Computed values

formula; symmetry; case; measured; functional; remark; result
Gd3Ga5O12; Ia-3d; -; -; r²SCAN+D3; in its own antiferromagnetic order; magnetic moment 0.00 μ_B/atom
ThO2; Fm-3m; on the r2SCAN structure; band gap = 5.75 eV; HSE06 with spin-orbit coupling; -; calculated E_g^dir 6.18 eV
CsSbSe2; No. 14; on the r2SCAN+rVV10 structure; -; B3LYP; -; calculated E_g^dir 2.57 eV
blue bronze K3Mo10O30; -; -; -; optB88-vdW; -; magnetic moment 0.00 μ_B/atom